Simulation summary

Within transition-state theory on optB88-vdW//r2SCAN+rVV10 (no better than guessing on published processes), the initial uptake of (cyclopentadienyl)tris(dimethylamido)hafnium after the inhibitor trimethoxy(phenyl)silane (100 Pa; a full layer wherever it stays) on bare W(110) surface relative to amorphous SiO₂ with 4.1 OH nm⁻² (precursor at 10 Pa) (remark: r2SCAN+rVV10 missed its lab check on sticking probabilities; first steps on ideal surfaces, not a film's selectivity; one patch of a glass that a learned potential made; the limits are for a further step that takes 1 s or no time; the slab has a lower form; this approach missed its lab check on selectivity; uptake on W(110) is rough) is found to have a lower limit of log10 of the uptake rate on W(110) over that on SiO2 (150 °C) of -5.4 and a upper limit of log10 of the uptake rate on W(110) over that on SiO2 (150 °C) of 0.0.